PBE run on yttrium indium nitride Y3In5N8 (Cmm2, #35) finished: computed lowest direct band-gap energy E_dir = 1.194 eV
AM05 run on sodium lanthanum zirconium oxide NaLaZr2O6 (Fm-3m, #225) finished: volume = 14 Å³ per atom
PBE0@PBE run on GeO2Zn (C2/m, #12) finished: computed lowest direct band-gap energy E_dir = 3.196 eV
LDA+SOC run on Be3Mg intermetallic (P-6m2, #187) finished: computed energy gap = 0.0 eV
PBE+U run on potassium barium vanadium oxide KBa2V3O10 (P4/mmm, #123) finished: largest atomic spin magnetic moment = 0.000 μB
PET-OMAD-S (machine-learned potential) run on CuAu-ordered GaAlN2 (P-4m2) finished: volume = 11 Å³ per atom
PBEsol run on Ni2In-type Cu2In finished: volume = 15 Å³ per atom
SevenNet-0 (machine-learned potential) run on MgLiBi (F-43m) (remark: without LO-TO splitting) finished: highest optical phonon frequency at Γ = 313 1/cm
HSE06@PBE run on Bi2S3, sheet, on the lattice of Bi2Se3 finished: conduction band minimum below the vacuum level = 5.6 eV
PBEsol run on gallium aluminum arsenide Ga4AlAs5 (I-4, #82) finished: volume = 23 Å³ per atom
LDA run on wurtzite AlN (P63mc, #186) finished: bulk modulus K = 205 GPa [observed: bulk modulus 201 GPa (ceramic, hot pressed, 1% porosity)]
PBE run on Li4ZnCd3As4 (P-43m), at 6 GPa finished: computed energy gap = 0.4 eV